First-principles data

At the DD-RSH-CAM level, gallium on the selenium site in Ga2CaSe4 in No. 70 (32h position, fractional coordinates 0.0, 0.09, 0.25) (remark: further charges may be stable) shows a (3+/2+) level relative to the valence band maximum of 0.81 eV, a (3+/2+) level's depth below the conduction band minimum of 2.72 eV, a (2+/+) level relative to the valence band maximum of 1.50 eV, a (2+/+) level's depth below the conduction band minimum of 2.03 eV, a (+/-) level relative to the valence band maximum of 2.14 eV and a (+/-) level's depth below the conduction band minimum of 1.39 eV. At the HSE06 level, hydrogen in an interstitial position in baddeleyite (ZrO2) shows a (+/-) level relative to the valence band maximum of 4.02 eV and a (+/-) level's depth below the conduction band minimum of 1.23 eV. At the r2SCAN+rVV10 with HSE06 band edges level, selenium on the zinc site in ordered Mg0.5Zn0.5Se in No. 8 (2a site at (0.75, 0, 0.25)) (remark: further charges may be stable) shows a (2+/+) level relative to the valence band maximum of 0.32 eV, a (2+/+) level's depth below the conduction band minimum of 2.68 eV, a (+/0) level relative to the valence band maximum of 0.84 eV, a (+/0) level's depth below the conduction band minimum of 2.15 eV, a (0/2-) level relative to the valence band maximum of 1.97 eV and a (0/2-) level's depth below the conduction band minimum of 1.02 eV. According to r2SCAN with HSE06 band edges, the calcium vacancy in diopside (MgCaSi2O6) has a (-/2-) level relative to the valence band maximum of 2.52 eV and a (-/2-) level's depth below the conduction band minimum of 4.49 eV.